[r2SCAN+rVV10] monoclinic ThCeRb2S4 (P2/m, monoclinic): Rb 4p orbital occupancy per atom = 6.0, mean energy of the filled rubidium 4p states measured from the Fermi level = -12.75 eV, Ce 5d orbital occupancy per atom = 1.8, Ce 4f orbital occupancy per atom = 1.3, mean energy of the filled cerium 4f states measured from the Fermi level = -0.86 eV, Th 6d orbital occupancy per atom = 2.4
[DFT (r2SCAN)] Ca4Au5Ge2 (P2/m): Au 5d orbital occupancy per atom = 9.8, mean energy of the filled gold 5d states measured from the Fermi level = -4.69 eV, Ge 4s orbital occupancy per atom = 1.6, mean energy of the filled germanium 4s states measured from the Fermi level = -8.51 eV, Ge 4p orbital occupancy per atom = 3.5, mean energy of the filled germanium 4p states measured from the Fermi level = -2.71 eV
[DFT (r2SCAN)] monoclinic Pd2Te2Se (P21/m, monoclinic): Pd 4d orbital occupancy per atom = 9.1, mean energy of the filled palladium 4d states measured from the Fermi level = -3.57 eV, Te 5s orbital occupancy per atom = 1.9, mean energy of the filled tellurium 5s states measured from the Fermi level = -11.83 eV, Te 5p orbital occupancy per atom = 4.0, mean energy of the filled tellurium 5p states measured from the Fermi level = -3.61 eV
[DFT (r2SCAN)] Sr2RhCuAl4 (Amm2): Rh 4d orbital occupancy per atom = 8.7, mean energy of the filled rhodium 4d states measured from the Fermi level = -2.69 eV, Cu 3d orbital occupancy per atom = 9.7, mean energy of the filled copper 3d states measured from the Fermi level = -3.67 eV, Al 3p orbital occupancy per atom = 2.5, mean energy of the filled aluminum 3p states measured from the Fermi level = -2.63 eV
[DFT (r2SCAN)] tetragonal Bi2Zr4Sb (I-42d, tetragonal): Zr 4d orbital occupancy per atom = 3.2, mean energy of the filled zirconium 4d states measured from the Fermi level = -2.04 eV, Bi 6s orbital occupancy per atom = 1.6, mean energy of the filled bismuth 6s states measured from the Fermi level = -11.81 eV, Bi 6p orbital occupancy per atom = 3.6, mean energy of the filled bismuth 6p states measured from the Fermi level = -3.47 eV
[DFT (r2SCAN)] hexagonal Al3Ga2SrBa2 (P63/mmc, hexagonal): Al 3p orbital occupancy per atom = 2.4, mean energy of the filled aluminum 3p states measured from the Fermi level = -2.49 eV
[DFT (r2SCAN)] cubic Sn3Yb (Pm-3m, cubic): Yb 5d orbital occupancy per atom = 2.2, mean energy of the filled ytterbium 5d states measured from the Fermi level = -4.10 eV, Yb 4f orbital occupancy per atom = 13.8, mean energy of the filled ytterbium 4f states measured from the Fermi level = -0.62 eV, Sn 5s orbital occupancy per atom = 1.4, mean energy of the filled tin 5s states measured from the Fermi level = -7.05 eV
[DFT (r2SCAN)] orthorhombic MgY2 (Cmcm, orthorhombic): Y 4d orbital occupancy per atom = 2.3, mean energy of the filled yttrium 4d states measured from the Fermi level = -0.91 eV
[r2SCAN+rVV10] orthorhombic Bi3Eu2SrNa3 (Amm2, orthorhombic): Eu 5d orbital occupancy per atom = 1.3, Eu 4f orbital occupancy per atom = 7.0, Eu 4f-band center vs. VBM (occupied states) = -0.13 eV, Bi 6s orbital occupancy per atom = 1.7, Bi 6s-band center vs. VBM (occupied states) = -10.55 eV, Bi 6p orbital occupancy per atom = 4.4
[DFT (r2SCAN)] monoclinic AlTi4Sb (C2/m, monoclinic): Ti 3d orbital occupancy per atom = 3.0, mean energy of the filled titanium 3d states measured from the Fermi level = -1.32 eV, Al 3p orbital occupancy per atom = 2.5, mean energy of the filled aluminum 3p states measured from the Fermi level = -2.72 eV, Sb 5s orbital occupancy per atom = 1.5, mean energy of the filled antimony 5s states measured from the Fermi level = -10.53 eV
[DFT (r2SCAN)] monoclinic GaZnPt (Cm, monoclinic): Ga 4p orbital occupancy per atom = 2.4, mean energy of the filled gallium 4p states measured from the Fermi level = -3.78 eV
[DFT (r2SCAN)] KRaBiO4 (I4mm): O 2p orbital occupancy per atom = 5.1, O 2p-band center vs. VBM (occupied states) = -1.27 eV